crystal, symmetry, theory, remark, energy of formation [eV/atom]
Mo5V3, "Cmmm, no. 65", AM05, doubtful: it includes the strain energy of another functional's geometry, -0.11
Cu2CdGeSe4, Aem2, GGA-PBEsol, -, -0.30
Y2ScZn6Al6, Fmmm, PET-OMat-S (machine-learned potential), -, -0.36
Cs2CuBrCl6, "I4/mmm, no. 139", SCAN, doubtful: it includes the strain energy of another functional's geometry, -1.28
LiAg6Al, "P4/mmm, no. 123", SevenNet-l3i5 (machine-learned potential), -, -0.11
BaCa2Sn, "Cmcm, no. 63", BEEF-vdW, doubtful: it includes the strain energy of another functional's geometry, -0.45
Pb2SeS, "P-4m2, no. 115", LDA, -, -0.27
BePb3S2Se2, "R3m, no. 160", r²SCAN, -, -0.51
CuBi2S4, C2/m, GGA-PBEsol, -, -0.30
Au3AgIn4, "R3, no. 146", SevenNet-l3i5 (machine-learned potential), -, -0.16
Na6HgSn2, "C2/m, no. 12", BLYP, doubtful: it includes the strain energy of another functional's geometry, -0.21
Cu3In2, Fddd, AM05, doubtful: it includes the strain energy of another functional's geometry, 0.22